Computed values

BeAl2S4, sheet
functional: DFT (PBEsol)
⟨dNN⟩: 2.238 Å
separation of the outermost nuclei along the surface normal: 8.777 Å
a: 3.537 Å
average of the 6 shortest interatomic distances from the Be site: 2.345 Å